Computed values

free-standing (101) slab of tetragonal (P42/nmc) ZrO₂ with 8 cation layers, indexed on a 3.6 × 3.6 × 5.2 Å cell, with 4 × (O replaced by 2 F) on each face per 45 Å² cell by one-shot HSE06 on r2SCAN+rVV10 orbitals and geometries (remark: not checked against measurements; it may have no barrier to the lower form; only metastable; the k-mesh can miss a band edge) -> electron affinity relative to the lower of the film's two vacuum levels 3.53 eV